Q: What does r2SCAN ΔSCF give for the F–F complex (F(O)–F(O)) in alpha-aluminum(III) oxide (charge -2, atom: Al with 3 O at 1.94 to 2.15 Å, 1.2 Å from the defect) (remark: such values missed their lab check, which had only other elements)?
A: The Al 2p BE shift vs. pristine crystal is -2.23 eV, the initial-state component of the aluminum 2p XPS chemical shift, referenced to the defect-free host is -1.39 eV and the screening contribution to the Al 2p binding-energy shift with respect to the pristine crystal is -0.84 eV.